Calculated properties

gaseous NsBu2, name: di-sec-butylaminyl radical; binary-encounter-Bethe (BEB) theory on Hartree-Fock orbitals with an ωB97M-V threshold (remark: not checked against measurements); peak position of the electron-impact ionization cross section 77 eV
α-cristobalite SiO2(101) with 4.9 single silanols per nm², reaction O-MoCl3(OH)* + H2O → O-MoCl2(OH)2* + HCl (co-reactant's ligand exchange; following O-H* + MoCl5 → O-MoCl4* + HCl and then O-MoCl4* + H2O → O-MoCl3(OH)* + HCl; the grafted Mo is bonded to one O of the surface), 1.63 nm² cell; transition-state theory on rev-vdW-DF2//r2SCAN+rVV10 (remark: r2SCAN+rVV10 missed its lab check on barriers; the products lie above the transition state); lg(k/s⁻¹), adsorbed state → TS, at 400 °C 6.6
Se on Sn's site in free-standing monolayer 1T-SnSe2; r2SCAN+rVV10+SOC (remark: one charge is never the lowest in HSE06 (negative U); such values missed their lab check); charge-state transition level (+/0) referenced to the VBM -0.81 eV; charge-state transition level (+/0) under the CBM 1.89 eV; (+1/0) transition level referenced to vacuum -7.11 eV
TiSi2 (Fddd), slip by 1/2[01-1] on (011), between atomic planes 2.08 Å apart, axes b < a < c; RPBE on r2SCAN geometries (remark: not checked against measurements); unstable stacking-fault energy, relaxed only along the normal 1951 mJ/m²
planar-constrained layered hexagonal phase of Al0.67Sc0.33N with 2.08% of the cations replaced by Ca and 2.08% of the anions by O, zero pressure, one Al31Sc16CaN47O SQS; r2SCAN+rVV10 (remark: the same calculation in HSE06 missed its lab check); calculated electronic band gap (counting any defect levels) 1.97 eV
amorphous Ta2O5 with 4.7 OH/nm², inhibitor layer of acetic acid (bound by AcOH + OH* → C2H3O2* + H2O), simulation cell cross-section 1.27 nm²; rev-vdW-DF2//r2SCAN+rVV10 (remark: r2SCAN+rVV10 missed its lab check on layers' densities and losses; one patch of a glass that a learned potential made; the slab has a lower form); reaction energy per additional molecule on increasing the coverage from 0 to 0.8 nm⁻² -0.48 eV; reaction energy per additional molecule on increasing the coverage from 0.8 to 1.6 nm⁻² -0.47 eV; reaction energy per additional molecule on increasing the coverage from 1.6 to 2.4 nm⁻² -0.17 eV; reaction energy per additional molecule on increasing the coverage from 2.4 to 3.1 nm⁻² -0.06 eV; reaction energy per additional molecule on increasing the coverage from 3.1 to 3.9 nm⁻² -0.01 eV
transition state of the gas-phase oxidative addition WCp2 + HCl → WHCp2Cl, triplet pathway; ωB97X-D3(BJ); abs(ν_imag) 606 cm^-1; Hirshfeld fragment charge (first reactant) 0.40 e; summed atomic spin populations Σρ_spin of the reactant 1 fragment 1.87
reaction MoO2(acac)2(g) + 1/4 O2(g) → Mo(s) + 7/2 CH3CHO(g) + 3 CO(g), acac: acetylacetonate; r2SCAN+rVV10//rev-vdW-DF2 (remark: this method missed its lab check, putting depositions too far uphill); electronic contribution to the reaction energy 6.25 eV; reaction free energy at 200 °C with each gas at 1 bar 1.59 eV; reaction free energy at 300 °C with each gas at 1 bar 0.72 eV; reaction free energy at 400 °C with each gas at 1 bar -0.14 eV